disilicon dinitride oxide (Cmc2₁), Ni incorporated on the Si sublattice (Ni_Si), charge -2, spin 1, about C1 symmetry, nucleus: Ni with 1 O at 1.88 Å and 3 N at 1.93 to 1.96 Å, part of the defect and with the most spin
functional: HSE
remark: not checked against measurements; the sign means little, as η is near 1
NQCC of ⁶¹Ni: 30.2 MHz
nuclear quadrupole coupling asymmetry η: 0.94